DFT results

We ran r2SCAN on hexagonal AlN (P6₃mc, #186) (wurtzite-type, sheared along [1̄21̄0] on (101̄1) with the remaining stresses relaxed to zero) and found that its small-strain shear modulus is 133 GPa.